First-principles data

When a Nb dopant on a Hf site (Nb_Hf) in CuHf4Si (P4/mcc) (1 in 16) is calculated with HSE06, the electronic DOS in a window of about ±0.4 eV centered on the Fermi energy is 0.693 states/eV per atom.
We ran HISS on a neutral Al antisite on the Mo site (Al_Mo) in AlMo2 (P-3m1) (27-atom cell) and found that its electronic DOS in a window of about ±0.4 eV centered on the Fermi energy is 0.345 states/eV per atom.
When a Co dopant on a Mg site (Co_Mg) (4-fold site) in β′-Mg9Si5 (1 in 18) is calculated with HSE12, the electronic DOS in a window of about ±0.4 eV centered on the Fermi energy is 0.165 states/eV per atom.
When Ta3Ir5 (Cmmm) is calculated with HISS, the electronic DOS in a window of about ±0.4 eV centered on the Fermi energy is 0.456 states/eV per atom.
We ran PBEsol on a neutral Rh antisite on the Pt site (Rh_Pt) in Pt4Rh4Mo (I4/mmm) (27-atom cell) and found that its electronic DOS in a window of about ±0.4 eV centered on the Fermi energy is 0.961 states/eV per atom.
We ran r²SCAN on a neutral Ba vacancy in Ba2MgGa4Al3 (P-4m2) (30-atom cell) and found that its electronic DOS in a window of about ±0.4 eV centered on the Fermi energy is 0.347 states/eV per atom.
When Ta substituting for W (site 2 of 2) in TiW2NbO8 (Pmm2) (1 in 4) is calculated with PBEsol, the electronic DOS in a window of about ±0.4 eV centered on the Fermi energy is 0.439 states/eV per atom.
When CeMg2Si2 (P4/mmm) is calculated with HISS, the electronic DOS in a window of about ±0.4 eV centered on the Fermi energy is 0.263 states/eV per atom, the near-EF spin polarization is -2.08 % and the maximum atom-resolved spin moment is 0.979 Bohr magnetons.